Calculated properties

Within r²SCAN, SrZnO2 (space group Pnma) (at 600 K) is found to have a median free path (heat carriers) of 10 nm, a median speed (heat carriers) of 2.8 km/s and a median lifetime (heat carriers) of 3.2 ps. Within r²SCAN, In2TeO6 (space group Pnnm) (at 600 K) is found to have a median free path (heat carriers) of 37 nm, a median speed (heat carriers) of 2.7 km/s and a median lifetime (heat carriers) of 11 ps. Within r²SCAN, SnF4 (space group I4_1/a) (at 600 K) is found to have a median free path (heat carriers) of 9.4 nm, a median speed (heat carriers) of 2.3 km/s and a median lifetime (heat carriers) of 3.7 ps. Within r²SCAN+rVV10, Bi2TeSe2 (space group R3m) (at 300 K) is found to have a median free path (heat carriers) of 37 nm, a median speed (heat carriers) of 1.4 km/s and a median lifetime (heat carriers) of 24 ps.